Simulation summary

Crystal	Space group	experiment	Method	E<sub>form</sub> [eV atom⁻¹]
orthorhombic Mo1 Nb2 Si1 Te6	Pnma, No. 62	-	optB86b-vdW	-0.41
rhombohedral titanium lead carbide (Ti<sub>4</sub>PbC<sub>3</sub>)	R-3m, No. 166	-	r2SCAN	-0.84
rhombohedral Ho<sub>3</sub>Tl<sub>4</sub> intermetallic	R-3, No. 148	-	r2SCAN	-0.40
monoclinic titanium oxide (TiO<sub>2</sub>)	Cm, No. 8	TiO2 (phase not stated): formation enthalpy -944.7 kJ/mol (298 K)	r2SCAN	-3.22
Sr2IrSbO6	P21/c	-	r2SCAN	-2.06
Ac2AlP3	Pnma	-	r2SCAN	-1.41
rhombohedral zirconium tungsten nitride (Zr<sub>3</sub>W<sub>2</sub>N<sub>6</sub>)	R-3m, No. 166	-	r2SCAN	-0.99
monoclinic O35 Se1 Ta12 Y4	Cm, No. 8	-	r2SCANh	-3.23
Ag2Ru2O7	Fd-3m	-	r2SCAN	-0.74
rhombohedral Ge1 Sc1 Se3	R-3, No. 148	-	HSE06+D3	-1.12
orthorhombic YScGa<sub>4</sub> intermetallic	Imm2, No. 44	-	r2SCAN	-0.66
L10 PtZn	P4/mmm	-	PBEsol	-0.57
monoclinic yttrium copper magnesium sulfide (YCuMg<sub>3</sub>S<sub>5</sub>)	C2/m, No. 12	-	r2SCAN	-1.61
tetragonal ordered InSb<sub>0.25</sub>P<sub>0.75</sub>	I-42m, No. 121	-	r2SCAN+rVV10	-0.28
hexagonal sodium barium oxide (Na<sub>2</sub>Ba<sub>2</sub>O<sub>3</sub>)	P6<sub>3</sub>/mmc, No. 194	-	r2SCAN+rVV10	-2.17
trigonal K2 Mg5 O30 Sb6 Sr2 Te1 Ti2	P3, No. 143	-	r2SCAN+rVV10	-2.35
cubic LuMgCu<sub>4</sub> intermetallic	F-43m, No. 216	-	r2SCAN	-0.24
hexagonal thallium tin niobium sulfide (TlSnNb<sub>2</sub>S<sub>4</sub>)	P-6m2, No. 187	-	r2SCAN+rVV10	-1.04
triclinic Mo7 O24 Te1	P1, No. 1	-	r2SCAN	-1.91
triclinic Cs3 S4 Se1	P1, No. 1	-	r2SCAN+rVV10	-0.94
triclinic cadmium zinc beryllium sulfide (CdZnBe<sub>3</sub>S<sub>5</sub>)	P1, No. 1	-	r2SCAN+rVV10	-1.06
CsCuHfS3	P21/m	-	r2SCAN	-1.48
inverse spinel NiGa<sub>2</sub>O<sub>4</sub>	Imma, No. 74	-	r2SCAN+U	-1.95
monoclinic Ca1 La1 Ni1 O6 Ta1	Pc, No. 7	-	r2SCAN+U	-3.11
orthorhombic lanthanum carbide (LaC<sub>9</sub>)	Amm2, No. 38	-	r2SCAN+rVV10	-0.09
rhombohedral cesium scandium zirconium nitride (CsSc<sub>4</sub>Zr<sub>3</sub>N<sub>8</sub>)	R-3m, No. 166	-	r2SCAN	-1.86
Mg5Pt6Tl	P4/mmm	-	r2SCAN	-0.75
Ag2ZrSiO5	Pnma	-	HSEsol	-2.21
trigonal magnesium zinc nitride (MgZn<sub>2</sub>N<sub>2</sub>)	P-3m1, No. 164	-	PBEsol	-0.26
RbGa3Te4	Pbam	-	r2SCAN+rVV10	-0.61
CsLiAl4Sb2Te4	I-4m2	-	r2SCAN+rVV10	-0.66
tetragonal Ca4 Ge1 Te2	I-42d, No. 122	-	r2SCAN+rVV10	-1.36